First-principles data

Task: estimate the r2SCAN+rVV10 result for RbAuSeS2 [C2/c].
Answer: energy separation between the two highest valence bands 0.14 eV